DFT results

crystal & symmetry & functional & average volume per atom [A^3/atom] \\
\hline
YCoAsH & P4/nmm, tetragonal & r²SCAN & 13.9 \\